Au3AgS2 (C2/m) was studied in HSE06@PBE, where its computed Eg equals 0.93 eV.